Sm2Mn3Sb4S12 in P-1 was studied in DFT-r2SCAN, where its abs(ms) on Mn (SOC, no 4f moments) equals 4.24 μB and its net spin magnetisation M_spin of the non-4f electrons with SOC equals 0.06 μB per formula unit.
NaPr2OsO6 in #14 was studied in DFT-r2SCAN, where its abs(ms) on Os (SOC, no 4f moments) equals 1.34 μB.
Within r2SCAN+rVV10, Rb2ErPuTe4 in #10 is found to have an abs(ms) on Pu (SOC, no 4f moments) of 4.78 μB.
Within r2SCAN+rVV10, Cs2Er2PaS6 in #12 is found to have an abs(ms) on Pa (SOC, no 4f moments) of 0.88 μB and a net spin magnetisation M_spin of the non-4f electrons with SOC of 0.95 μB per formula unit.